DFT results

With HSE06 ΔSCF, we obtain for an added Sb atom (bonded to 3 Si at 2.55 to 2.65 Å and 1 Hf at 3.34 Å; 0.3 Å into the Si from the interface) at a Si dangling bond (backed by three Si) with Sb in place of the Si (charge 0; 0.3 Å into the Si from the interface) in a stack of HfO2/Si(001) (remark: atoms' shifts narrowly missed their lab check; one small model of the interface) a difference of the Sb 3d binding energy from that of gaseous SbH3 (the solid's counted from the valence band maximum of Si, and the gas's from the vacuum level) of -7.99 eV.